Task: estimate the r2SCAN+D3(BJ)-ATM+SOC result for Ta substituting for Ca in SrCaRh2Ge2 in P4mm (1 in 4).
Answer: energy of substitution 2.14 eV

Q: What does WC give for a V_Ga (q = 0) center (4-fold site) in intermetallic Ba2In5Ga3 in No. 115 (30-atom cell, from the pure elements) (remark: doubtful: it includes the strain energy of another functional's geometry)?
A: The ΔE_f is 0.74 eV.

Q: What does PBEsol+DMFT give for intermetallic ScNiPt3Au in No. 160?
A: The calculated bandgap is 0.00 eV.

Task: estimate the r²SCAN result for the potassium lithium rhodium fluoride KLiRhF6 in No. 149.
Answer: a-axis length 5.194 angstrom and c-axis lattice parameter 5.829 angstrom

Task: estimate the HISS result for the (001) face of thallium tantalum selenide TlTaSe3 in No. 62 (7.4 Å film).
Answer: ionisation energy 5.75 eV

Task: estimate the HSE12s result for the (110) face of L21 ZrCo2Al (6.4 Å film).
Answer: calculated bandgap 0.00 eV

Q: What does HSE give for a Ba_K center in potassium sodium lithium sulfide KNaLi2S2 in No. 99 (1 in 4)?
A: The calculated largest energy gap near the Fermi level is 3.225 eV and the calculated energy gap between occupied and unoccupied states is 0.000 eV.

Q: What does DFT-LDA give for SrMgP2O7 in No. 5 (remark: doubtful: it includes the strain energy of another functional's geometry)?
A: The ΔH_f is -2.92 eV atom⁻¹.